DFT results

LAK gives ordered ZnS0.5Se0.5 (P-4m2, no. 115) (under biaxial strain of +1.5% in the (001) plane) a computed direct band gap of 2.399 eV.
PBE+D3 predicts that Mg6Zn2PN (P4/mmm, no. 123) has a computed VBM–CBM gap of 0.00 eV.
PBEsol gives a 2D sheet of ordered GeS0.5Se0.5 (+2% in-plane biaxial strain) a ⟨dNN⟩ of 2.437 Å, a thickness t measured between outermost atomic centres of 2.476 Å, a minimum distance from Ge to its nearest neighbors of 2.366 Å and a longest Ge bond length in the first coordination shell of 2.655 Å.
PBE gives ordered Sc0.25Ga0.25Al0.5N (P-42m, no. 111) a hole effective mass mh* harmonically averaged over directions of 2.611 m_0.
PET-OMat-S (machine-learned potential) gives GaYN2 (P-4m2) a cell volume per atom of 15.0 Å³ per atom.
PET-OMat-S (machine-learned potential) predicts that Nb2WRuO8 (Cmm2) has an isotropic shear modulus μ (Hill approximation) of 87.53 GPa and an E_Hill of 230.6 GPa.
PBE+D3(BJ) gives trigonal Te (+1.2% uniaxial strain parallel to [0001]) a mean strain normal to the load axis of -0.585 %.
r2SCAN predicts that PtFe2O4 (Imma) has a largest on-site spin moment of 3.690 Bohr magnetons.